Computed values

We ran DFT-PBEsol on a substitutional Au impurity at the Ni site (next to 12 Al) in Al₈Ni₃ (space group C2/m) (1 in 9) and found that its D(E) averaged from about 0.4 eV below to about 0.4 eV above EF is 0.476 states/eV per atom.

When a substitutional Ag impurity at the Cu site in AuCuGaSc (space group F4̄3m) (1 in 8) is calculated with r2SCAN+SOC, the D(E) averaged from about 0.4 eV below to about 0.4 eV above EF is 0.332 states/eV per atom.

When MoAl5 (space group R-3c) is calculated with DFT-HSE06, the D(E) averaged from about 0.4 eV below to about 0.4 eV above EF is 0.213 states/eV per atom.

When a neutral vanadium monovacancy in AlC₄TiV₂ (space group P1̄) (32-atom cell) is calculated with DFT-r2SCAN, the D(E) averaged from about 0.4 eV below to about 0.4 eV above EF is 0.275 states/eV per atom.

When Y2IrGa3 (space group P63/mmc) is calculated with mBEEF, the D(E) averaged from about 0.4 eV below to about 0.4 eV above EF is 0.432 states/eV per atom.

When Sc2AgSi2 (space group P4/mbm) is calculated with BEEF-vdW, the D(E) averaged from about 0.4 eV below to about 0.4 eV above EF is 0.493 states/eV per atom.

When a neutral vanadium-on-Ge antisite (site 1 of 2) in Ge₃RuV₁₂ (space group Pmmm) (32-atom cell) is calculated with DFT-HSE06, the D(E) averaged from about 0.4 eV below to about 0.4 eV above EF is 0.647 states/eV per atom.

We ran DFT-PBEsol on a substitutional vanadium impurity at the Zr site (14-fold site) in CoSi₂Zr (space group Immm) (1 in 8) (remark: doubtful: it relaxed to a cell whose proportions differ from the given one's by over 8%) and found that its D(E) averaged from about 0.4 eV below to about 0.4 eV above EF is 0.416 states/eV per atom, its spin polarization near EF is 7.62 %, its total spin magnetic moment of the cell is 0.926 μ_B and its highest spin moment of any atom is 1.062 μ_B.

When neutral interstitial C in HfP₄Zr₃ (space group Pm3̄m) (32-atom cell) is calculated with HISS, the D(E) averaged from about 0.4 eV below to about 0.4 eV above EF is 0.335 states/eV per atom.

When Au₃Ni₈Sc (space group R3m) is calculated with DFT-HSE06 (remark: doubtful: the average over energy may be far from the value at the Fermi level itself, and can even change the other way), the D(E) averaged from about 0.4 eV below to about 0.4 eV above EF is 0.588 states/eV per atom.

We ran DFT-PBEsol on In₄Rh₂Sc₃ (space group P6̄) and found that its D(E) averaged from about 0.4 eV below to about 0.4 eV above EF is 0.544 states/eV per atom.

We ran DFT-r2SCAN on Ag₂CoSc₃ (space group Cmmm) and found that its D(E) averaged from about 0.4 eV below to about 0.4 eV above EF is 0.719 states/eV per atom.

When Ga₃La (space group C2/m) is calculated with DFT-HSE06, the D(E) averaged from about 0.4 eV below to about 0.4 eV above EF is 0.207 states/eV per atom.

When BaMg₂Si₂Sr (space group P4mm) is calculated with DFT-r2SCAN, the D(E) averaged from about 0.4 eV below to about 0.4 eV above EF is 0.101 states/eV per atom.

When a substitutional O impurity at the N site in Hf₄N₂SnZn (space group P6̄m2) (1 in 8) is calculated with BLYP, the D(E) averaged from about 0.4 eV below to about 0.4 eV above EF is 0.369 states/eV per atom.

When Ga₂PtZr₂ (space group P4/mbm) is calculated with DFT-PBEsol, the D(E) averaged from about 0.4 eV below to about 0.4 eV above EF is 0.439 states/eV per atom.

We ran HSE03 on a neutral Ga monovacancy in GaRhZn₂ (space group P4/mmm) (32-atom cell) and found that its D(E) averaged from about 0.4 eV below to about 0.4 eV above EF is 0.348 states/eV per atom.

When a substitutional Zn impurity at the Ga site in Ga₂In₉Mg (space group P4/mmm) (1 in 4) is calculated with DFT-HSE06, the D(E) averaged from about 0.4 eV below to about 0.4 eV above EF is 0.372 states/eV per atom.

We ran rev-vdW-DF2 on Nb₄Se₁₀W (space group Cm) and found that its D(E) averaged from about 0.4 eV below to about 0.4 eV above EF is 0.616 states/eV per atom.

When a neutral Zr vacancy in HfZr2TiSi8 (space group Amm2) (36-atom cell) is calculated with DFT-r2SCAN, the D(E) averaged from about 0.4 eV below to about 0.4 eV above EF is 0.228 states/eV per atom.

When a neutral Ag monovacancy (site 2 of 3) in Ag₅Ga₄Zn₂ (space group P1̄) (33-atom cell) is calculated with HISS, the D(E) averaged from about 0.4 eV below to about 0.4 eV above EF is 0.223 states/eV per atom.

We ran HSE06+D3(BJ) on Nb substituting for Re (site 1 of 2) in MoReS2Te2 (space group P3m1) (1 in 6) and found that its D(E) averaged from about 0.4 eV below to about 0.4 eV above EF is 0.290 states/eV per atom.

When NbSe₇TeW₃ (space group P3m1) is calculated with optB86b-vdW, the D(E) averaged from about 0.4 eV below to about 0.4 eV above EF is 0.279 states/eV per atom.

We ran r2SCAN+SOC on a substitutional Re impurity at the Si site in A15 trimolybdenum silicide (1 in 8) and found that its D(E) averaged from about 0.4 eV below to about 0.4 eV above EF is 0.569 states/eV per atom.

When Ta substituting for Sc in rock-salt ScS (space group Fm-3m) (1 in 16) is calculated with DFT-PBEsol, the D(E) averaged from about 0.4 eV below to about 0.4 eV above EF is 0.549 states/eV per atom.

We ran DFT-HSE06 on a neutral Zr-on-Ta antisite (site 1 of 3) in Mo₆Ta₅Zr (space group C2/m) (24-atom cell) and found that its D(E) averaged from about 0.4 eV below to about 0.4 eV above EF is 0.863 states/eV per atom.

We ran DFT-HSE06 on Cd substituting for Ag (site 2 of 2) in AuAg2GeSe4 (space group I-4) (1 in 8) and found that its D(E) averaged from about 0.4 eV below to about 0.4 eV above EF is 0.406 states/eV per atom.

We ran DFT-HSE06 on a neutral Ir monovacancy (site 3 of 3) in GaGe₃Ir₄Y₂ (space group P4̄m2) (30-atom cell) and found that its D(E) averaged from about 0.4 eV below to about 0.4 eV above EF is 0.369 states/eV per atom.

When Pt₃Yb (space group Pm3̄m) is calculated with LAK, the D(E) averaged from about 0.4 eV below to about 0.4 eV above EF is 0.785 states/eV per atom.

When Cd₂HfMg (space group P4/mmm) is calculated with BLYP, the D(E) averaged from about 0.4 eV below to about 0.4 eV above EF is 0.478 states/eV per atom.

We ran DFT-r2SCAN on Pt2Si (space group P31m) and found that its D(E) averaged from about 0.4 eV below to about 0.4 eV above EF is 0.173 states/eV per atom.

When a substitutional Cl impurity at the O site in rhombohedral vanadium(III) oxide (1 in 24) is calculated with DFT-HSE06 (remark: doubtful: the result may owe much to the strain of another method's geometry), the D(E) averaged from about 0.4 eV below to about 0.4 eV above EF is 0.054 states/eV per atom.